DFT results

When Ta2S (#130) is calculated with r2SCAN+rVV10, the interlayer sliding barrier is 0.99 meV Å⁻² and the interlayer slip barrier (harder-to-shear interface if there are two) is 0.99 meV Å⁻². We ran band alignment in G0W0 (on r2SCAN's bands) on the (100) surface of RaTe (#225) and found that its E_vac − E_VBM at the G0W0 level is 5.59 eV and its electron affinity χ of the lowest-energy surface from G_0W_0 is 2.31 eV.